compound; symmetry; system; method; remark; result; observed
SnAuAgSrS4; No. 5; -; r2SCAN0; -; volume 24.9 Å³/atom; -
Sr2Cu3O5; Cmmm; Ag substituting for Sr, 1 in 8; HSE06; doubtful: the cells may differ in a second way, such as a distortion that only some of them made, so their differences needn't come from the stated change; substitution energy E_sub 6.39 eV; -
W3Ta2; No. 123; -; EAM (force field); -; "elastic tensor component C44 127.8 GPa; νH 0.306; vL (polycrystal) 4.711 km/s; vt (polycrystal) 2.489 km/s; Debye temperature from elastic wave velocities 324.9 K"; Ta0.40W0.60 (alloy, A2 (bcc), Im-3m): Debye temperature = 317 K (calorimetric, low-temperature limit)
Co2Rh (101) surface; No. 129; 10.0 Å thick film; r²SCAN; -; magnetic moment 1.54 μB/atom; -
CuZrSi (001) surface; No. 62; 3.6 Å thick film; HSE06; doubtful: it includes the strain energy of another functional's geometry; surface energy 2.13 J m⁻²; -
AgPtRu2 (11-20) surface; No. 160; 4.1 Å thick film; r2SCAN+SOC; -; mean density of states in a window of roughly ±0.2 eV centred on EF 1.243 states/eV per atom; -
Zr2AlN; R-3m; (11-20) surface, 4.8 Å film; optB88-vdW; -; mean density of states in a window of roughly ±0.2 eV centred on EF 0.486 states/eV per atom; -
CoRu2; No. 164; -; GGA-PBEsol; -; theoretical bandgap energy 0.00 eV; -
Y3CaSi8; No. 115; V_Si^{×} (site 1 of 4), 24-site supercell; HSE06; -; mean density of states in a window of roughly ±0.4 eV centred on EF 0.268 states/eV per atom; -
trilayer nickelate La-438; -; Ge_Ni (site 1 of 2), 1 of 6 replaced; TM; doubtful; "mean density of states in a window of roughly ±0.4 eV centred on EF 0.248 states/eV per atom; spin polarisation near the Fermi level -7.82 %; net magnetic moment of the simulation cell (spin only) 0.582 Bohr magnetons; largest local magnetic moment (spin contribution) 0.874 Bohr magnetons"; -
AlIn2PAs2; No. 156; Zn_Al (next to 1 As and 3 P), 1 of 8 replaced; r²SCAN; -; "cell length a 4.152 angstrom; c lattice constant 20.55 angstrom; average nearest-neighbor distance at the 4-coordinate dopant site 2.478 angstrom; ΔV_atom/V_atom -0.241 %"; -
Ca2LaAg2Ge2; R-3m; -; r²SCAN; -; mean density of states in a window of roughly ±0.2 eV centred on EF 0.305 states/eV per atom; -
full-Heusler AuBa2Sb (110) surface; -; 14.3 Å thick film; r2SCAN+D3(BJ); -; theoretical minimum direct band gap 0.830 eV; -
Ta2Si (ditantalum silicide); No. 140; Ag_Ta, 1 of 16 replaced; HSE06; -; mean density of states in a window of roughly ±0.4 eV centred on EF 0.406 states/eV per atom; -
IrSc3O7; No. 20; Sc_i^{×}, 44-site supercell; HSE12s; not the ground state; "net magnetic moment of the simulation cell (spin only) 5 Bohr magnetons; largest local magnetic moment (spin contribution) 0.867 Bohr magnetons"; -
AgNiO2; C2/c; (001) surface, 5.0 Å film; HSE06; -; electron affinity (EA) 4.91 eV; -
Y8CSe3S4; No. 166; Lu_Y (next to 3 S and 3 Se), 1 of 16 replaced; r2SCAN+D3(BJ)-ATM; -; substitution energy E_sub 0.38 eV; -
Al3Sc2La (110) surface; No. 123; 9.8 Å thick film; HSE06; doubtful: it includes the strain energy of another functional's geometry; surface energy 1.08 J m⁻²; -
Na2KP (110) surface; No. 225; 10.1 Å thick film; HSE12s; -; theoretical bandgap energy 0.65 eV; -
In6AsSb5; C2; neutral Sb vacancy (site 2 of 5), 36-atom cell, from the pure elements; PET-MAD-S 1.6 (machine-learned potential); -; defect formation enthalpy ΔHf 2.49 eV; -
NiFeMn2 (100) surface; No. 119; 5.2 Å thick film; MEAM (force field); -; surface energy 1.91 J m⁻²; -
RuLa2CaO6; No. 14; Ag_Ca, 1 of 4 replaced; r2SCAN+D3(BJ)-ATM; -; "net magnetic moment of the simulation cell (spin only) 9 Bohr magnetons; largest local magnetic moment (spin contribution) 1.488 Bohr magnetons"; -
r-Al2Ti; -; Hg_Al (next to 6 Al and 6 Ti), 1 of 16 replaced; HSE06; -; substitution energy E_sub 0.88 eV; -
VTi2WC4; No. 160; -; PET-OMAD-S (machine-learned potential); -; lowest optical-branch frequency at the BZ center (negative for an imaginary mode) 98.24 cm⁻¹; -
Sn2Hf3Se5Te5; No. 1; V_Se^{×} (site 5 of 5), 30-atom host supercell, chemical potentials taken from the elemental phases; rVV10; -; defect formation enthalpy ΔHf 2.80 eV; -
Ti2Si3; Fmmm; Sb substituting for Si (site 1 of 2), 1 in 18; BEEF-vdW; -; substitution energy E_sub 0.62 eV; -
MgGa2; P63/mmc; (0001) surface, 3.4 Å film; r2SCAN+SOC; -; surface energy 1.55 J m⁻²; -
Y6Rh2AlIn5Ge4; Amm2; -; HSE06; doubtful: it includes the strain energy of another functional's geometry; Y3RhAl3Ge2–Y3RhIn3Ge2 mixing energy (P-62m endmembers as reference) 1.440 meV/atom; -
AlZn2BaGe; No. 107; -; r2SCAN+SOC; -; mean density of states in a window of roughly ±0.4 eV centred on EF 0.307 states/eV per atom; -
GaBSb2; No. 160; V_Sb^{×} (next to 1 B and 3 Ga), 28-site supercell; rev-vdW-DF2; -; mean density of states in a window of roughly ±0.4 eV centred on EF 0.201 states/eV per atom; -
ScRhPtSn; I-4m2; (100) surface, 4.2 Å film; mBEEF; -; vacuum work function 3.71 eV; -
In2BaTe4; No. 97; -; PET-MAD-S 1.6 (machine-learned potential); -; volume 38.2 Å³/atom; -